DFT results

When oxygen-vacancy–hydrogen complex near the interface of an amorphous Al2O3 film on amorphous InGaZn4O7 (within non-crystalline Al2O3, 0.4 Å from interface no. 2) is calculated with HSE (remark: one site in one model; the passivant doesn't stay bonded at the defect), the total spin magnetization in charge state +1 is 0.00 μB, the length of the shortest bond formed by the H atom, with O, charge state +1 is 0.968 angstrom and the IAO charge of the H atom, charge state +1 is 0.38 e. When interstitial hydrogen near the SiO2-on-Si0.75Ge0.25(001) interface, Si0.75Ge0.25 strained to Si (0.4 Å deep in the amorphous SiO2 measured from interface #1, number of Si bonds 1 for charge +1 e and 1 for charge -1 e) is calculated with HSE (remark: one site in one model), the total spin magnetization in charge state -1 is 0.00 μB, the length of the shortest bond formed by the H atom, with Si, charge state -1 is 1.483 angstrom and the IAO charge of the H atom, charge state -1 is -0.16 e. When an interstitial H atom near the interface of a SiO2 layer on Si(110) (d = 0.0 Å into Si from interface 2, O-bonded (1) for q = +1, Si-bonded (1) for q = -1) is calculated with HSE (remark: one site in one model; its depth differs with its charge), the total spin magnetization in charge state +1 is 0.00 μB, the length of the shortest bond formed by the H atom, with O, charge state +1 is 0.973 angstrom and the IAO charge of the H atom, charge state +1 is 0.44 e. We ran HSE on complex of one oxygen vacancy and 2 fluorine atoms near the a-SiO2/a-InGaZnO4 interface (within non-crystalline SiO2, 0.3 Å from interface no. 1) (remark: one site in one model) and found that its total spin magnetization in charge state +2 is 0.00 μB. We ran HSE on an O vacancy with added 2 F near the interface of amorphous HfO2 on amorphous InGa3Zn2O8 (1.4 Å into the amorphous InGa3Zn2O8 from interface 1) (remark: one site in one model) and found that its total spin magnetization in charge state 0 is 0.00 μB. We ran HSE on an O vacancy near the interface of the (001) face of monoclinic HfO2 on amorphous SiO2 (0.6 Å from interface 2 in a-SiO2, coordinated by 1 Hf and 1 Si) (remark: one site in one model) and found that its total spin magnetization in charge state +1 is 1 μB, its shortest interatomic distance across the vacant site, Si-Hf, for charge state q = +1 is 3.67 angstrom and its largest atomic Hirshfeld spin population, on Si, charge state +1 is 0.56 μB. When an O vacancy with added H near the interface of nitrided SiO2 on the polar faces of 4H-SiC (0.9 Å into the amorphous SiO2 from interface 1, the Si face, (0001), of 4H-SiC against nitrided SiO2) is calculated with HSE (remark: one site in one model; the passivant doesn't stay bonded at the defect; the defect moves or rebonds away from this site), the total spin magnetization in charge state +2 is 1 μB, the length of the shortest bond formed by the H atom, with N, charge state +2 is 1.048 angstrom, the IAO charge of the H atom, charge state +2 is 0.30 e and the largest atomic Hirshfeld spin population, on Si, charge state +2 is 0.53 μB. We ran HSE on an unsupported puckered GeS monolayer with two adjacent S atoms removed from the same plane (remark: the same atoms are lower as another defect; such sites, shapes and spins missed their lab check) and found that its overall spin moment when the charge is +2 is 0.0 μB, its overall spin moment when the charge is +1 is 1 μB, its overall spin moment when the charge is 0 is 0.0 μB and its overall spin moment when the charge is -1 is 1 μB. When oxygen-vacancy–hydrogen complex near the interface of an amorphous Al2O3 film on amorphous InGaZnO4 (within non-crystalline Al2O3, 2.0 Å from interface no. 2) is calculated with HSE (remark: one site in one model; the passivant doesn't stay bonded at the defect), the total spin magnetization in charge state +2 is 1 μB, the length of the shortest bond formed by the H atom, with O, charge state +2 is 0.996 angstrom, the IAO charge of the H atom, charge state +2 is 0.30 e and the largest atomic Hirshfeld spin population, on Al, charge state +2 is 0.39 μB. When free-standing GaTe monolayer with Cl at the Te site is calculated with HSE (remark: such sites, shapes and spins missed their lab check), the overall spin moment when the charge is -1 is 0.0 μB, the minimum Cl–Ga distance for defect charge -1 is 2.26 angstrom and the net Bader charge of Cl in the -1 charge state is -0.68 e. We ran HSE on a single-atom Cl adsorbate on free-standing penta-PdS2 monolayer (remark: such sites, shapes and spins missed their lab check) and found that its overall spin moment when the charge is +1 is 0.0 μB, its minimum Cl–S distance for defect charge +1 is 2.04 angstrom, its Δz of Cl above the outermost atomic plane (q = +1) is 1.85 angstrom, its net Bader charge of Cl in the +1 charge state is -0.18 e, its overall spin moment when the charge is 0 is 1 μB and its minimum Cl–Pd distance for defect charge 0 is 2.44 angstrom. We ran HSE on a Si dangling bond (backed by two Si and one O) near the interface of Al2O3/SiO2 on Si(001) (0.6 Å into the Si from interface 1, the upper (001) face of Si against SiO2) (remark: one site in one model) and found that its total spin magnetization in charge state +1 is 0.00 μB, its length of the shortest bond formed by the Si atom, with O, charge state +1 is 1.593 angstrom and its IAO charge of the Si atom, charge state +1 is 0.85 e. We ran HSE on a vacancy on an inner site of S in free-standing monolayer TiS3 (remark: the same atoms are lower as another defect; the spin is unsure; a carrier spreads over the cell; such sites, shapes and spins missed their lab check) and found that its overall spin moment when the charge is 0 is 2 μB. We ran HSE on Mo_S + V_S (same atomic plane) in a free-standing 2H-MoS2 ML (remark: the spin is unsure; such sites, shapes and spins missed their lab check) and found that its overall spin moment when the charge is 0 is 2 μB. When GeO2/Ge(001) interface with a nearby oxygen vacancy (z = 3.5 Å into a-GeO2 (z = 0 at interface 2), bonding neighbors: 2 Ge) is calculated with HSE (remark: one site in one model), the total spin magnetization in charge state -2 is 0.00 μB and the shortest Ge···Ge separation across the vacancy, charge state -2 is 3.61 angstrom. We ran HSE on oxygen-vacancy–nitrogen complex near the interface of an amorphous HfO2 film on amorphous InGaZn4O7 (within non-crystalline InGaZn4O7, 0.9 Å from interface no. 2) (remark: one site in one model) and found that its total spin magnetization in charge state -1 is 0.00 μB, its length of the shortest bond formed by the N atom, with Zn, charge state -1 is 1.911 angstrom and its IAO charge of the N atom, charge state -1 is -1.33 e.